First-principles data

Compound & Symmetry & Method & Bulk elastic modulus [GPa] \\
\hline
As$_{2}$Be$_{2}$Sr & I4/mmm & r2SCAN+rVV10 & 68 \\
HgPt$_{2}$S$_{3}$ & P-3m1 & r²SCAN & 70 \\